At the r²SCAN+U level, orthorhombic LiNi5CoO8 (Immm) shows a magnetization M of 0.00 μ_B/atom.
At the r²SCAN+U level, monoclinic Cu3AlO6 (C2/m) shows a magnetization M of 0.00 μ_B/atom.
At the r²SCAN+rVV10 level, Cs8O(N3)3(SeO4)F (P1) shows a calculated band gap Eg of 2.09 eV.
At the DFT (r2SCAN) level, rhombohedral Mn6Co3Sn7 (R-3m) shows a formation energy of 0.01 eV per atom.
According to DFT (r2SCAN), tetragonal TaAu2 (I4/mmm) has a G of 27 GPa and a modulus of elasticity in tension of 78 GPa.
According to r²SCAN+U, orthorhombic AlV2O4 (Imma) has a calculated band gap Eg of 0.96 eV.
At the r²SCAN+DMFT at 600 K with a fixed double counting level, hexagonal Cr2Co4P3 (P-6) (double counting: fixed, bands: r2scan, kelvin: 600) shows a DMFT magnetic-ion character of the band-edge states (lesser of the two edge values, 0 if there is no gap or a broad band defines it) of 0.00 %.
According to DFT (r2SCAN), rhombohedral GeRuO3 (R-3) has a volume of 10.3 Å³/atom.
At the DFT (r2SCAN) level, monoclinic La6VN (P2/c) shows a formation energy of -0.26 eV per atom.
At the r²SCAN+rVV10 level, rhombohedral GaSb (R-3m) shows a crystal density of 5.55 g cm⁻³, a ΔE vs. competing phases of 84 meV/atom and a cohesive energy (E_coh) of 3.04 eV per atom. In experiments on GaSb (zinc blende, F-43m), the cohesive energy is 580 kJ/mol. In experiments on GaSb (zincblende, F-43m), the density is 5.62 g/cm³.
According to TASK, Ca2SnS4 (I-4) has an excess of the minimum direct energy gap over Eg (DFT, TASK functional) of 0.15 eV.
At the DFT (r2SCAN) level, tetragonal Zr3Nb2PtSn2 (I4/m) shows a magnetization M of 0.00 μ_B/atom.
According to DFT (r2SCAN), orthorhombic LiBa3Ni2N3 (Cccm) has a crystal density of 5.48 g cm⁻³, a ΔE vs. competing phases of 69 meV/atom, a cohesive energy (E_coh) of 4.00 eV per atom and a DOS at EF of 0.22 per eV per atom.
At the r²SCAN+rVV10 level, rhombohedral CuAl2SiTe6 (R-3m) shows a formation energy of -0.17 eV per atom.
At the PBEsol+U+V level, CuPdO2 (Cmme) (element: Cu) shows an average linear-response Hubbard U of 9.23 eV, a metal–ligand Hubbard ⟨V⟩ (LR) of 1.00 eV and a d-projected weight at the valence-band maximum (VBM) within PBEsol+U+V of 21 %.
At the diffusion Monte Carlo on cohesion (with LDA's fixed nodes, against r²SCAN) level, rhombohedral Al3SiBC4 (R3m) shows a ΔE_coh (DMC − DFT) of -0.02 eV per atom.
According to r²SCAN+rVV10, NiO(OH) (Cm) has a crystal density of 4.74 g cm⁻³, a ΔE vs. competing phases of 39 meV/atom and a cohesive energy (E_coh) of 4.30 eV per atom. In the lab, NiO(OH) (β) shows a density of 4.6 g/cm³.
At the DFT (r2SCAN) level, orthorhombic Ta4B3 (Cmcm) shows a formation energy of -0.62 eV per atom.
At the r²SCAN+U level, FeScRuO5 (Cmc21) shows a crystal density of 4.81 g cm⁻³ and a ΔE vs. competing phases of 126 meV/atom.
At the DFT (r2SCAN) level, LaV3SiBi (Amm2) shows a crystal density of 7.06 g cm⁻³, a ΔE vs. competing phases of 40 meV/atom, a cohesive energy (E_coh) of 4.89 eV per atom and a DOS at EF of 0.80 per eV per atom.
At the hybrid DFT (HSE06) level, Li2HgO2 (R-3m) shows a calculated band gap Eg of 3.32 eV.
According to DFT (r2SCAN), tetragonal WFe4Be2Si (I4/mcm) has a magnetization M of 1.19 μ_B/atom.
At the r²SCAN+rVV10 level, monoclinic HfIrSiTe6 (P2/m) shows a volume of 30.2 Å³/atom.
At the r²SCAN+rVV10 level, triclinic Cu2Ge2Te3 (P1) shows a formation energy of -0.07 eV per atom.
At the r²SCAN+rVV10 level, monoclinic Co3Sn3As4 (C2/c) shows a crystal density of 7.84 g cm⁻³, a ΔE vs. competing phases of 45 meV/atom, a cohesive energy (E_coh) of 3.90 eV per atom and a DOS at EF of 0.30 per eV per atom.
At the r²SCAN+DMFT at 600 K with a fixed double counting level, cubic Ni4N shows a DMFT magnetic-ion character of the band-edge states (lesser of the two edge values, 0 if there is no gap or a broad band defines it) of 0.00 %.
At the LAK level, orthorhombic Cs3Na2SiP3 (Cmce) shows a formation energy of -0.55 eV per atom.
At the r²SCAN+U level, In2CrO5 (Pnma) shows a magnetization M of 0.25 μ_B/atom.
According to DFT (r2SCAN), kotoite-type Mg3(BO3)2 has a bulk modulus B of 136 GPa.
At the DFT (r2SCAN) level, rhombohedral YNbCo (R-3m) shows a magnetization M of 0.00 μ_B/atom.
According to DFT (r2SCAN), monoclinic NaCaFe2Te4 (P2/m) has a highest magnetic moment on any atom of 3.69 μB, a μ0M of 0.00 T and an energetic preference for ferromagnetism over the lowest-lying alternative ordering of -52 meV per magnetic atom.
According to hybrid DFT (HSE06), hexagonal Cs2Na2Tc2O3(PO4)2 (P63/m) has a calculated band gap Eg of 3.54 eV.